(010) monoclinic Sc2AlN3 surface (space group C2/c), 9.3 Å thick film by PET-OMat-S (machine-learned potential) → surface energy 2.3 J m-2
InTe (space group Fm-3m), (001) surface, 9.4 Å film by rVV10 → surface energy 0.4 J m-2
SrSO3 (space group P21/m), (010) surface, 15.7 Å film by r2SCAN → surface energy 0.7 J m-2
HfSnO4 (space group P21/c), (001) surface, 5.3 Å film by LDA (remark: doubtful: it includes the strain energy of another functional's geometry) → surface energy 1.7 J m-2
(0001) 4H-silver surface (space group P63/mmc), 7.0 Å thick film by LDA (remark: doubtful: it includes the strain energy of another functional's geometry) → surface energy 1.2 J m-2 [lab value: Ag (Fm-3m): mean surface energy = 1.14 J/m² (crystal-vapour)]
(001) monoclinic CoNiSi2 surface (space group P21), 4.4 Å thick film by PBE (remark: doubtful: it includes the strain energy of another functional's geometry) → surface energy 1.3 J m-2
(101) φ-AgIn2 surface (space group I4/mcm), 10.8 Å thick film by PET-MAD-S 1.6 (machine-learned potential) → surface energy 0.6 J m-2
zinc-blende CdSe (space group F-43m), (110) surface, 8.6 Å film by PBEsol → surface energy 0.3 J m-2
(10-10) hexagonal zinc selenide surface, 6.9 Å thick film by PET-OMat-S (machine-learned potential) → surface energy 0.3 J m-2 [lab value: ZnSe (F-43m): surface energy = 0.6 J/m² ((110) face, fracture energy, fracture experiments)]
AgAlSSe (space group Cc), (010) surface, 8.2 Å film by PBEsol → surface energy 0.4 J m-2
(100) ferroelectric orthorhombic zirconia surface, 10.5 Å thick film by PBEsol → surface energy 1.4 J m-2 [lab value: ZrO2 (amorphous): mean surface energy = 0.7 J/m² (surface enthalpy, derived from calorimetric data)]
(100) orthorhombic Ga2AlAs3 surface (space group Imm2), 6.0 Å thick film by LDA (remark: doubtful: it includes the strain energy of another functional's geometry) → surface energy 0.9 J m-2
orthorhombic vanadium-gallium (V3Ga) (space group Cmmm), (010) surface plane, 8.3 Å thick film by r2SCAN+rVV10 (remark: doubtful: it includes the strain energy of another functional's geometry) → surface energy 2.2 J m-2
(11-20) hexagonal GaVC2 surface (space group P63mc), 6.6 Å thick film by revPBE (remark: doubtful: it includes the strain energy of another functional's geometry) → surface energy 1.6 J m-2
(11-20) trigonal MgCd2Te3 surface (space group P3m1), 7.0 Å thick film by RPBE (remark: doubtful: it includes the strain energy of another functional's geometry) → surface energy 0.2 J m-2
MgZnF4 (space group Cmmm), (100) surface, 6.7 Å film by PBEsol (remark: doubtful: it includes the strain energy of another functional's geometry) → surface energy 0.5 J m-2